PBEsol ΔSCF on r2SCAN+rVV10 geometries run on (-111)-oriented monoclinic HfO2 after surface hydroxylation (2.3 × 10¹⁴ terminal and 2.3 × 10¹⁴ bridging OH groups/cm²), surface Hf atom (bonded to 6 O, and to F of the adsorbate; 1.5 Å below the adsorbate-free surface's top heavy atom) beside reacted SF4 (split into F3S (on O) and F (on Hf)), surface concentration Γ = 0.76 nm⁻² (remark: its lab check passed, but had no case like this; its calibration, in a metal, may not carry over; other products may be lower; less sure for a transition metal in a compound) finished: Hf 4f7/2 core ionization energy (relative to the vacuum level of the surface with no adsorbate, calibrated using one experimental peak) = 21.02 eV